Simulation summary

compound & case & method & remark & residual outward E$_{trans}$ of escaped HfO(NH$_2$)(OH) (est., E$_{recoil}$ = 12.29 eV) [eV] \\
\hline
amino-functionalized m-HfO$_2$(001) with bridging NH$_2$ at 3.8 per nm² and bridging OH at 3.8 per nm² & recoil ejection of Hf from the surface, Hf kicked along the outward surface normal, bonded by 5 Hf-O and 1 Hf-N bonds, 2.15 Å beneath the topmost atom, 1.06 nm² supercell, T = 0 K & r2SCAN molecular dynamics & not checked against measurements; may be off, as the trajectory didn't conserve energy well & 0.26 \\